Q: What does PBE+D3(BJ) give for a two-dimensional structure of Nb3MoS8 (R3m, rhombohedral) (1 monolayer)?
A: The average nearest-neighbor distance is 2.439 Å, the geometric thickness (center to center of the outermost atoms) is 3.167 Å and the unit-cell edge length a is 6.558 Å.

Task: estimate the DFT (r2SCAN) result for the (001) MgCuAl2 surface (Cmcm, orthorhombic) (7.0 Å thick).
Answer: average nearest-neighbor distance 2.471 Å, geometric slab thickness excluding atomic radii 6.010 Å and minimum interatomic distance 2.404 Å